{"compound": "In-Ga-Zn oxide (amorphous, 1:2:1 metal atomic ratio)", "system": "In atom (with a share of the trapped electrons; neighbours O at 2.08, 2.17, 2.29 and 2.38 Å; nearest metal Ga at 2.71 Å; 4.93 Å from the defect) at interstitial H (charge -1; as a hydroxyl; nearest metals Ga at 2.4 Å, Ga at 2.5 Å, In at 3.1 Å, Ga at 3.3 Å and Ga at 3.3 Å)", "method": "HSE06 on r²SCAN geometries", "remark": "such values missed their lab check, which had only other elements; a learned potential made the glass; metals trap two of the electrons, and in HSE06 such forms are almost never as stable as charge +1; includes a lasting rearrangement of the glass", "C_Q(¹¹⁵In) [MHz]": -296, "electric field gradient asymmetry parameter": 0.60}